Computed values

[SevenNet-l3i5 (machine-learned potential)] Zn4Cu4Au (I4/mmm): volume per atom = 13.6 Å3/atom
[GGA-PBEsol] Lu2Sr2BaO5Te (I4mm): E_f = -2.96 eV/atom
[r²SCAN] Al2Cu3Pd4 (P-3m1): mean density of states in a window of roughly ±0.2 eV centred on EF = 0.198 states/eV per atom
[BEEF-vdW] CoRuMgSi (F-43m), (110) slab, 8.2 Å thick film: E_vac − EF = 4.38 eV
[GGA-PBEsol] low-cristobalite AlPO4, (110) slab, 5.1 Å thick film: calculated smallest direct gap = 5.751 eV
[r²SCAN] Cu2SO5 (C2/m), F substituting for O (site 3 of 4), 1 in 20: a = 9.403 Å, lattice parameter b = 6.305 Å, lattice constant c = 7.762 Å, mean separation between the doped site and its nearest neighbour (NN) = 1.590 Å, volume change per atom = 2.560 %
[r²SCAN+SOC] Hf2V3Rh (R-3m), Y substituting for Hf, 1 in 8 (remark: doubtful: the average over energy may be far from the value at the Fermi level itself, and can even change the other way): mean density of states in a window of roughly ±0.4 eV centred on EF = 0.909 states/eV per atom
[HISS] W12V13Ti2 (Cm), distant dopant pair (remark: doubtful: it includes the strain energy of another functional's geometry): pair association energy (negative favors association) = -0.358 eV
[HSE] Ga3MnCa3Ge2, (10-10) film, thickness: approx. 12 Å, indexing: ordered cell, substitution: Mg for outermost Ca: E_vac − EF = 4.02 eV
[r²SCAN+SOC] In2CuPd5 (Pbam), neutral indium-site vacancy, 32 atoms per supercell, pure elements as reference (remark: doubtful: it includes the strain energy of another functional's geometry): formation enthalpy = 3.16 eV
[GGA-PBEsol] Ti2GeO6 (P42/mnm), bismuth-for-titanium substitution, 1 in every 8 substituted: calculated widest band gap in the vicinity of the Fermi level = 0.394 eV, calculated ε(lowest unoccupied) − ε(highest occupied) = 0.000 eV
[r²SCAN] Pd7ScAs2 (I4/mmm), (100) slab, 8.0 Å thick film: surface energy σ = 1.31 J/m²
[PBEsol+DMFT] FeSeS (P2/m): largest paramagnetic-state d-shell local moment at long times = 0.000 μB, maximum instantaneous local moment of a d shell = 1.488 μB
[GAM] AlPd3Ni4 (Fmmm): magnetic moment = 0.31 Bohr magnetons per atom
[MACE-MPA-0 (machine-learned potential)] ZrMoN2 (R-3), neutral Mo vacancy (site 2 of 2), 48-atom cell, from the pure elements: formation enthalpy = 0.01 eV
[MS-PBEl] BiPdCa (F-43m), (110) slab, 4.7 Å thick film: mean density of states in a window of roughly ±0.2 eV centred on EF = 0.730 states/eV per atom
[AM05] Pd2LaMg10 (P-1), neutral magnesium-site vacancy (10-fold site), periodic cell with 26 atoms: mean density of states in a window of roughly ±0.4 eV centred on EF = 0.546 states/eV per atom
[SG4] SnRuLa, (001) film, approximately 10 Å thick, indexed in the unit cell of the ordered structure: E_vac − EF = 2.73 eV
[DFT-LDA] SnAuYCa (F-43m), (110) slab, 12.9 Å thick film: mean density of states in a window of roughly ±0.2 eV centred on EF = 0.397 states/eV per atom
[r²SCAN+D3(BJ)] ZnPS3 (R-3), sheet, 1-layer slab: IP = 6.33 eV
[HSE] Hf2MoFe3 (R-3m), W substituting for Mo, 1 in 4 (remark: not the ground state; doubtful: it includes the strain energy of another functional's geometry): energy of substitution = 0.11 eV
[GGA-PBEsol] CdNa2GeO4 (I-4), (100) slab, 12.8 Å thick film: surface energy σ = 0.91 J/m²
[GGA-PBEsol] Cu3Au-type Ir3V, palladium-for-iridium substitution, 1 in every 24 substituted: mean density of states in a window of roughly ±0.4 eV centred on EF = 0.690 states/eV per atom
[HSE] BiPt9Hf2 (P4/mmm), neutral platinum-site vacancy (site 2 of 4), 24 atoms per supercell, pure elements as reference (remark: doubtful: it includes the strain energy of another functional's geometry): formation enthalpy = 2.36 eV